{"compound": "monoclinic CuPuRbSe₂Te", "space_group": "P2₁/m", "method": "r2SCAN+rVV10", "total magnetic moment per atom [μB/atom]": 0.7}
{"compound": "tetragonal Ca₂Ga₃Ir₄Sn", "space_group": "P4̄m2", "method": "r2SCAN", "Ca 3d PDOS at E_F (states/eV/Ca atom)": 0.20, "Ir 5d PDOS at E_F (states/eV/Ir atom)": 0.40, "Ga 4s PDOS at E_F (states/eV/Ga atom)": 0.060, "Ga 4p PDOS at E_F (states/eV/Ga atom)": 0.32, "Sn 5s PDOS at E_F (states/eV/Sn atom)": 0.047, "Sn 5p PDOS at E_F (states/eV/Sn atom)": 0.36}
{"compound": "Sr3Ti2MoO9", "space_group": "C2/m", "method": "r2SCAN+U", "absolute value of the nuclear quadrupole coupling constant of molybdenum [MHz]": 5.17, "highest-frequency Mo NQR line [MHz]": 1.55}
{"compound": "monoclinic CCo₂SiSnY₂", "space_group": "Cm", "method": "r2SCAN", "Y 4d PDOS at E_F (states/eV/Y atom)": 0.58, "Co 3d PDOS at E_F (states/eV/Co atom)": 0.71, "Sn 5s PDOS at E_F (states/eV/Sn atom)": 0.014, "Sn 5p PDOS at E_F (states/eV/Sn atom)": 0.25, "Si 3p PDOS at E_F (states/eV/Si atom)": 0.21, "C 2p PDOS at E_F (states/eV/C atom)": 0.23}
{"compound": "orthorhombic SbZr", "space_group": "Cmcm", "method": "r2SCAN", "bulk modulus B [GPa]": 92.7}
{"compound": "monoclinic BrH₆N₂Na", "space_group": "C2/c", "method": "r2SCAN+rVV10", "effective electron mass along a* [m_0]": 0.41, "b-axis electron effective mass [m_0]": 0.42, "electron m* (∥ c) [m_0]": 0.48}
{"compound": "K2PuZrTe4", "space_group": "P2/m", "method": "r2SCAN+rVV10", "average Bader charge of K [e]": 0.78, "average Bader charge of Pu [e]": 1.51, "average Bader charge of Zr [e]": 1.73, "average Bader charge of Te [e]": -1.20}
{"compound": "NbO2F", "space_group": "P212121", "method": "r2SCAN", "shortest Nb–O bond length [angstrom]": 1.84, "shortest Nb–F bond length [angstrom]": 2.11}
{"compound": "monoclinic Mg₂Ni₂Sn", "space_group": "C2/c", "method": "r2SCAN", "shortest Ni–Ni bond length [angstrom]": 2.34, "shortest Ni–Sn bond length [angstrom]": 2.49, "shortest Mg–Ni bond length [angstrom]": 2.77}
{"compound": "Sr3Mg3Ag8", "space_group": "Immm", "method": "r2SCAN", "mean Bader basin volume V_Bader of Sr [Å3]": 20.2, "mean Bader basin volume V_Bader of Mg [Å3]": 10.7, "mean Bader basin volume V_Bader of Ag [Å3]": 29.7}
{"compound": "KAgCeCl6", "space_group": "P-31c", "method": "HSE06", "theoretical VBM–CBM gap [eV]": 2.1}
{"compound": "rhombohedral MgSc₂YZn₄", "space_group": "R3̄m", "method": "r2SCAN", "shear modulus [GPa]": 34.0, "Young's modulus (Y) [GPa]": 87.9, "Poisson's coefficient ν": 0.29, "crystallographic density D_x [g cm⁻³]": 5.01, "bulk modulus B [GPa]": 70.2, "universal elastic anisotropy (A_U)": 1.1}